- I atom transfer from adsorbed AlFI$_{2}$ to the Al-terminated Al$_{3}$Ta(110) surface, leaving AlFI*: rev-vdW-DF2 Al-I distance in the transition state (breaking bond) 3.53 Å, magnitude of the transition state's imaginary frequency (rigid slab) 21 cm-1, net Bader charge on the adsorbate in the transition state -1.16 e, zero-point correction to the forward barrier -0.01 eV